First-principles data

HISS predicts that NiLaY2 in P4mm has a theoretical band gap of 0.0 eV.